formula & space group & system & functional & remark & result \\
\hline
Cu$_{2}$CdSnTe$_{3}$S & Cm & - & r2SCAN+rVV10 & - & crystal density 5.87 g/cc; signed distance to the hull of all other phases (positive above) 33 meV per atom; cohesive energy E$_{c}$ 3.23 eV per atom \\
Cu$_{2}$ZnSnTe$_{2}$Se$_{2}$ & P1 & (-111) surface plane & DFT-r2SCAN & may be polar & surface energy per unit area 0.4 J/m2 \\
orthorhombic Gd$_{2}$TiO$_{5}$ & - & - & DFT-HSE06 & - & theoretical minimum direct band gap 5.25 eV; theoretical E$_{g}$ (with SOC) 5.13 eV \\
InSe3 & P1 & - & r2SCAN+rVV10 & - & volume 29 Å^3/atom \\
CsCl-type PdBe & - & - & DFT-r2SCAN & - & plasma energy ħω_p (r2SCAN) 7.29 eV; line resistivity at 8 nm linewidth and 300 K (square cross-section, r2SCAN) 24.2 uOhm cm; phonon contribution to the electrical resistivity at 77 K (Ziman formula) 1.27 uOhm cm; Drude momentum relaxation time at room temperature calculated with r²SCAN 9.1 fs; temperature coefficient of resistivity (TCR) due to electron-phonon scattering at room temperature, calculated with r2SCAN 0.405 % per K; r2SCAN electrical resistivity anisotropy ratio (max/min) 1.00 \\
NaSbI$_{4}$ & C2/m & (100) surface plane & r2SCAN+rVV10 & - & surface energy per unit area 0.1 J/m2 \\
PbSnTe$_{2}$ & R-3m & - & AMSET without the carriers' screening of phonons (r2SCAN's bands fitted to HSE06's, with spin-orbit coupling) & - & n-type carrier mobility at 600 K computed with AMSET 491 cm2/V·s; n-type PF_max at 600 K calculated with AMSET 20.5 μW/(cm K²); n-type Seebeck coefficient S (10¹⁹ cm⁻³, 600 K, AMSET) -155 uV/K; maximum figure of merit zT under electron doping at 600 K using an assumed lattice thermal conductivity 0.46; electron drift mobility along the second-best axis at T = 600 K from AMSET 437 cm2/V·s; electron POP scattering rate at 600 K (undoped crystal) 48.4 per ps \\
AuGaO$_{2}$ & P6$_{3}$/mmc & - & DFT-r2SCAN & - & bulk elastic modulus 179 GPa \\